{"compound": "zinc-blende ZnS(110), one H2S per top Zn site, one third split into SH and H", "system": "reaction S-H* + ZnEt2 → S-ZnEt* + C2H6 (first ligand exchange), 1.22 nm² surface cell", "method": "RPBE//r2SCAN+rVV10", "remark": "not checked against measurements; the reference surface relaxed to a lower form", "pre-reaction adsorption energy, negative when bound [eV]": 0.41, "reaction energy after desorption of the gaseous product, relative to the separated reactants [eV]": -1.42, "energy of reaction from isolated reactants to isolated products, at the best site identified [eV]": -1.83, "E(adsorbed products) − E(separated reactants), before desorption [eV]": -1.25, "energy cost of desorbing the gaseous product from the surface [eV]": -0.17}
{"compound": "Al+W co-substituted HfO2 with the tetragonal P42/nmc structure (cation-site fractions: 12.5% Al, 6.25% W)", "system": "fully relaxed, single Hf26Al4W2O64 SQS", "method": "r2SCAN", "remark": "not checked against measurements; the tetragonal cell is distorted, and is tetragonal only on average", "computed E_gap (counting any defect levels) [eV]": 3.21}
{"compound": "molybdenum monocarbide (MoC)", "space_group": "P-6m2", "system": "Be solute, chemical potentials bounded by the elemental phases or spontaneous vacancy formation, competing compounds not considered", "method": "PBEsol on r2SCAN geometries", "remark": "the same calculation in r2SCAN missed its lab check", "equilibrium activation energy Q for diffusion via Mo vacancies in the Mo-rich limit, measured from its lowest-energy site [eV]": 12.34, "activation energy for C-vacancy-mediated diffusion at equilibrium under Mo-rich conditions, referenced to the most stable site [eV]": 5.87, "activation energy for Mo-vacancy-mediated diffusion at equilibrium under C-rich conditions, referenced to the most stable site [eV]": 11.44, "equilibrium activation energy Q for diffusion via C vacancies in the C-rich limit, measured from its lowest-energy site [eV]": 6.77}
{"compound": "SiN:H (Si-rich, amorphous, H content 13 at.%, model Si52N56H16)", "system": "reaction Si-N + HBr → Si-Br + H-N of one molecule with one Si-N bond, a single 1.75 Å bond taken as typical, Si under attack has 1 Si–H and 3 Si–N bonds, leaving N bridges 3 Si with angles of 108° and 133° to the attacked bond", "method": "rev-vdW-DF2 on r2SCAN+rVV10 geometries", "remark": "the same calculation in r2SCAN+rVV10 missed its lab check on reaction energies; the glass is a bond-switching model", "ΔEr with respect to the isolated gas molecule and the empty glass host (exothermic if < 0) [eV]": 0.47}
{"compound": "elementary step SiH2Cl2(ads) → SiHCl2(ads) + H(ads) on Ni-terminated δ-Ni2Si(100) (cell axes b < a < c) at Ni precoverage of 22.9 nm⁻²", "system": "surface cell area 1.05 nm²", "method": "optB88-vdW//rev-vdW-DF2", "remark": "the same calculation in rev-vdW-DF2 missed its lab check on clean surfaces' barriers; an adsorbed state may be short-lived; it may split as it lands; the saddle is mainly another motion than the bond's breaking", "activation energy from the adsorbed reactant [eV]": 0.05}
{"compound": "Ir segregated at the Σ9 (114)[1-10] symmetric tilt grain boundary in bcc Mo", "system": "Mo-site substitution at the loosest site, GB area per solute 0.84 nm²", "method": "r2SCAN", "remark": "this method missed its lab check", "ΔE_seg (bulk Mo substitutional reference, negative = exothermic segregation) [eV]": -0.42}
{"compound": "SiO2 on InGaZnO4 (both amorphous)", "system": "In atom (bonded to 5 O at 2.04 to 2.35 Å; 2.5 Å from the defect's centre; 4.5 Å into the amorphous InGaZnO4 from the interface) at C on O's site with added H (charge +5; 5.2 Å into the amorphous InGaZnO4 from the interface) in a stack", "method": "HSE06 ΔSCF", "remark": "atoms' shifts narrowly missed their lab check; one small model of the interface; includes a wider rearrangement of the stack; an unsure alignment; atoms move off their sites", "In 3d CLS vs. the same atom with the defect absent [eV]": 0.87}
{"compound": "bare Co(0001)", "system": "surface Co atom (bonded to 9 Co, and to 2 C of the adsorbate; 0.3 Å above the adsorbate-free surface's top heavy atom) beside the adsorbed product of the step W(CO)5* → W(CO)4* + CO* (earlier: W(CO)6 dissociates at its bond to CO), coverage 1.19 per nm²", "method": "RPBE ΔSCF on r2SCAN+rVV10 geometries", "remark": "its lab check passed, but had no case like this; the product may have lower forms; about the mean of a spin-split line", "ΔBE(Co 2p3/2) vs. the substrate peak [eV]": 0.36}
{"compound": "zinc-blende ZnSe", "space_group": "F-43m", "system": "Se on the Zn site, charge 0, atom: Se with 3 Se at 2.56 Å, part of the defect", "method": "r2SCAN ΔSCF", "remark": "such values missed their lab check, which had only other elements", "Se 3d XPS chemical shift relative to the defect-free host [eV]": 0.60, "Se 3d initial-state CLS vs. defect-free bulk [eV]": 0.95, "ΔEB(Se 3d) due to final-state effects (vs. the pristine host) [eV]": -0.35}
{"compound": "aqueous cleavage of the Si-Si bond of Si(OH)-Si at a corner of a ten-atom cage cut from silicon and capped with H, as on a (111) face (a cluster model of silicon) by water (helped by H3PO4)", "system": "3 additional explicit water molecules, 1 M etchant, associative mechanism", "method": "r2SCAN-D4/SMD//B3LYP-D4", "remark": "this method missed its lab check", "Gibbs energy change ΔG for forming the prereaction complex from the separated reactants at 25 °C [kJ mol⁻¹]": 3.1, "first transition-state free energy with respect to infinitely separated reactants (silicon–oxygen bond formation and hydrogen transfer, 25 °C) [kJ mol⁻¹]": 83.7, "Gibbs energy change from the separated reactants to the first intermediate (adduct) at 25 °C [kJ mol⁻¹]": 82.6, "ΔG(IM2) relative to isolated reactants (bond cleaved, new group on central atom, T = 25 °C) [kJ mol⁻¹]": 91.7, "G(product complex) − G(separated reactants) at 25 °C [kJ mol⁻¹]": -46.9}
{"compound": "hydrogen-terminated germanium (110) with one Ge-H bond per top-layer atom", "system": "etch step (*Ge)(*GeH)Ge(OH)2 + H2O(g) + H2O(g) → (*GeH)Ge(OH)3 + *GeH + H2O(g) (H2O breaking the Ge-Ge back bond, with a second H2O as the proton's relay; once the site has reacted with 1 H2O), 1.36 nm² surface cell", "method": "transition-state theory on rev-vdW-DF2//r2SCAN+rVV10", "remark": "r2SCAN+rVV10 missed its lab check on barriers", "base-10 logarithm of the first-order rate constant in s⁻¹ for reaction of the adsorbed reactant at 25 °C": -0.7, "base-10 logarithm of the first-order rate constant in s⁻¹ for reaction of the adsorbed reactant at 250 °C": 5.1, "base-10 logarithm of the first-order rate constant in s⁻¹ for reaction of the adsorbed reactant at 600 °C": 8.2}
{"compound": "bare Al(111)", "system": "reaction B2H6 → H* + B2H5* (dissociative adsorption), 1.10 nm² cell", "method": "RPBE//r2SCAN+rVV10", "remark": "r2SCAN+rVV10 missed its lab check on barriers", "Ea (relative to the adsorbed state) [eV]": 1.25, "transition-state energy relative to the separated reactants [eV]": 1.36, "activation energy for the back reaction [eV]": 0.29, "overall reaction barrier, maximum energy rise from any state to a subsequent state [eV]": 1.36}
{"compound": "bare (100) facet of MgO", "system": "ligand transfer O* + Htfac → O-H* + tfac* (tfac = trifluoroacetylacetonate), which hands tfac to a top Mg atom (originally bonded to 5 O), 1.41 nm² surface cell", "method": "RPBE//r2SCAN+rVV10", "remark": "not checked against measurements", "binding energy of the reactant on the surface before reaction (negative if bound) [eV]": 0.32, "reaction energy referenced to the separated reactants [eV]": -0.06}
{"compound": "the reaction SiCl2N(CH3)2* → SiClN(CH3)2* + Cl* on Si/Ti-terminated Ti5Si3(0001)", "method": "rev-vdW-DF2", "remark": "not checked against measurements; the program warned about an electronic state", "energy of reaction with all species adsorbed separately [eV]": -1.32}
{"compound": "freestanding (101)-oriented tetragonal Hf0.5Zr0.5O2 (P42/nmc) thin film with a thickness of 5 cation layers", "system": "Miller indices referred to a 3.6 × 3.6 × 5.2 Å cell, alternating Hf and Zr planes, 3 NH3 adsorbed per 45 Å² cell on each surface", "method": "r2SCAN on r2SCAN+rVV10 geometries", "remark": "not checked against measurements; the bare film is only metastable; it may have no barrier to the lower form; only metastable", "total-energy change on adsorption per NH3 added to the pristine slab (negative if stabilizing) [eV]": -0.882}
{"compound": "gaseous InCl2(OMe)", "system": "name: dichloro(methoxo)indium", "method": "binary-encounter-Bethe (BEB) theory on Hartree-Fock orbitals with an ωB97M-V threshold", "remark": "this method missed its lab check", "peak electron-impact total ionization cross section (TICS) [Å²]": 14.0}
{"compound": "Al-terminated θ-CuAl2(110) / 7 atomic planes of Ti-terminated rock-salt TiN(111) / Al-terminated θ-CuAl2(110) junction", "system": "stack listed bottom to top, 7:19:7 surface unit cells, maximum strain 1.8%, twist between close-packed rows of successive crystals 10° then 10°", "method": "r2SCAN", "remark": "this method missed its lab check; an idealized interface; a lead's crystal is distorted beside the interface", "work of adhesion at the bottom CuAl2/TiN interface [J m⁻²]": 3.12}
{"compound": "(2×1)-reconstructed Si0.5Ge0.5(100) surface with every dimer atom capped by a single H", "system": "recoil ejection of GeH from the surface, kick 50° from the outward normal at a random open azimuth to the group GeH as a whole, which has 2 Ge-Ge and 1 Ge-Si bonds to the surface and whose Ge lies 1.45 Å below the highest atom, 1.22 nm² cell at 0 K", "method": "r2SCAN", "remark": "Bader's method divides the host's own bonds unreliably", "initial Bader charge of the Ge recoil atom [e]": 0.20, "pre-recoil average Bader net charge of the germanium atoms bonded to it [e]": -0.21, "pre-recoil average Bader net charge of the silicon atoms bonded to it [e]": 0.81}
{"compound": "amorphous mixed oxide of indium, gallium and zinc in the atomic proportions 1:4:1", "system": "O atom (bonded to 2 Ga and 1 Zn; 3.10 Å from the defect) at an O vacancy (charge 0; the missing O was bonded to 1 In, 1 Ga and 1 Zn; nearest metals Ga at 1.5 Å, In at 1.6 Å, Zn at 2.2 Å, Ga at 3.3 Å and Ga at 3.6 Å)", "method": "r2SCAN", "remark": "such values missed their lab check; a learned potential made the glass", "oxygen-17 quadrupolar coupling C_Q [MHz]": 6.16, "EFG asymmetry parameter η": 0.41}
{"compound": "tetragonal P4mm PbZr0.5Ti0.5O3(001) slab between two Ni-terminated NiAl(001) contacts held at the same potential", "system": "16 cation planes thick, ending in (Zr,Ti)O2 below and PbO above, ordered alloy, CsCl-type NiAl strained to fit the film, abrupt single-domain model", "method": "LDA on r2SCAN+rVV10 geometries", "remark": "not checked against measurements", "energy difference between polarization states (up minus down) [J m⁻²]": -0.35}
{"compound": "zinc-blende gallium(III) arsenide", "system": "substitutional S impurity at the As site complexed with a Ga vacancy defect, net magnetization 1 μB (q = -1), 0 μB (q = -2)", "method": "HSE06", "remark": "such energies were too low in their lab check", "photon energy of vertical emission on electron capture at charge -1, if radiative [eV]": 0.70, "vertical excitation energy from the defect level to the CBM, initial charge state -2 [eV]": 1.00, "Eem^vert (h⁺ capture, initial q = -2) [eV]": 0.35, "vertical photoionization energy for hole emission from charge state -1 [eV]": 0.65}
{"compound": "diffusion of the Si self-interstitial along the coincidence interface of Si-terminated CoSi2(111) with Ta-terminated WC-type TaN(0001)", "system": "matched at 7:12 surface cells, rotated by 10.9°, TaN strained by -2.2% and -2.2%", "method": "RPBE", "remark": "the same calculation in r2SCAN missed its lab check; an idealized interface; may depend on the cell's width; the defect's lowest form includes an antisite, and might come apart", "defect segregation energy, E_seg, from the CoSi2 bulk to the boundary (negative for attraction) [eV]": -0.71}
{"compound": "amorphous ternary oxide containing indium and zinc in a mole ratio of 1 to 3", "system": "O atom (bonded to 2 In and 2 Zn; 2.75 Å from the defect) at an O vacancy holding one H (charge -1; as H on metal; the missing O was bonded to 3 In and 1 Zn; nearest metals In at 1.6 Å, In at 2.0 Å, Zn at 2.3 Å, In at 2.7 Å and In at 3.6 Å)", "method": "HSE06 on r2SCAN geometries", "remark": "such values missed their lab check; a learned potential made the glass; it may ionize in a larger cell; metals trap two of the electrons, and in HSE06 such forms are almost never as stable as charge +1", "oxygen-17 quadrupolar coupling C_Q [MHz]": -2.22}
{"compound": "c-boron arsenide", "system": "substitutional Fe impurity at the B site, net charge +1 e", "method": "HSE06 (partly with r2SCAN force constants) + T-matrix", "remark": "not checked against measurements; from a small supercell, whose images affect the defect strongly", "lowest resonance frequency in phonon scattering from the phase shifts, including broad resonances [THz]": 3.6}
{"compound": "amorphous TeO2", "system": "reaction Te-O + H2O → Te-OH + H-O of one molecule with one Te-O bond, at one 2.02 Å bond picked as typical, with the attacked Te bonded to 4 O, and the leaving O to 2 Te at an angle of 119° to the bond", "method": "PBE0-D3(BJ) on r2SCAN+rVV10 geometries", "remark": "barely checked against measurements; a learned potential made the glass; probably about 0.2 eV too low, to judge by coupled cluster on molecules; the attacked bond doesn't fully break", "saddle-point energy (isolated molecule + pristine glass taken as zero) [eV]": 0.95, "ΔE‡ relative to the molecule's lowest minimum beside the bond [eV]": 0.90}
{"compound": "H added to a regular Si-Si bond near the interface of SiO2 on Si-strained Si0.75Ge0.25(001)", "system": "in the Si0.75Ge0.25, 1.6 Å away from interface 1", "method": "HSE06", "remark": "one site in one model; shallow levels aren't counted; its depth differs with its charge", "equilibrium charge state with EF = E_VBM of Si0.75Ge0.25 [e]": 1, "stable charge state at the CBM of Si0.75Ge0.25 [e]": -1}
{"compound": "Ba+Nb co-substituted ZrO2 with the tetragonal P42/nmc structure (cation-site fractions: 6.25% Ba, 12.5% Nb)", "system": "fully relaxed, single Zr26Nb4Ba2O64 SQS", "method": "PBEsol", "remark": "not checked against measurements; the tetragonal cell is distorted, and is tetragonal only on average; the cell is held, and may deform if free", "ε∞ (mean)": 5.55}
{"compound": "the reaction HI* → H* + I* on Rh(111) precovered with 7.0 Cl per nm²", "system": "1.01 nm² cell", "method": "rev-vdW-DF2", "remark": "this method missed its lab check on clean surfaces' barriers", "Ea,rev (from separately adsorbed products) [eV]": 1.11}
{"compound": "barium fluoride (BaF2)", "space_group": "Fm-3m", "system": "(100) cleavage, fluorite structure, the atoms of one plane divided between the two faces, both surfaces F-terminated", "method": "r2SCAN", "remark": "not checked against measurements", "relaxed work of separation W_sep in the 1×1 surface cell (both surfaces combined) [J m⁻²]": 1.474}
{"compound": "acid dissociation [Au(C3H3O4)(H2O)3]²⁺ ⇌ [Au(C3H3O4)(OH)(H2O)2]⁺ + H⁺ in water", "system": "ligand, in any protonation state: malonate", "method": "ωB97M-V/SMD//B3LYP-D4 with no outer waters and a literature proton hydration energy", "remark": "this method missed its lab check; the method's mean absolute error on like measurements is 4.1 log units", "acid dissociation constant (pKa) at 25 °C": -13.6, "ΔG°_rxn(25 °C) [kJ mol⁻¹]": -77.4}
{"compound": "Mo on the W site at the (114)[1-10] symmetric tilt grain boundary in C11b WSi2", "system": "one segregated atom for every 0.82 nm² of boundary", "method": "PBEsol", "remark": "not checked against measurements", "free-surface minus interface segregation energy per solute atom (Rice-Wang, negative = embrittling), with the most stable site on either fracture surface [eV]": -0.01}
{"compound": "bare GaN(10-10)", "system": "surface Ga atom (bonded to 3 N, and to W of the adsorbate; level with the adsorbate-free surface's top heavy atom) beside intact adsorbed W(CO)6, coverage 1.01 per nm²", "method": "r2SCAN ΔSCF on r2SCAN+rVV10 geometries", "remark": "its lab check passed, but had no case like this; its calibration, in a metal, may not carry over; at best metastable, as a reacted form is lower", "binding energy Eb of the gallium 2p3/2 level with respect to the vacuum level of the surface without adsorbates (calibrated to one measured line) [eV]": 1122.52}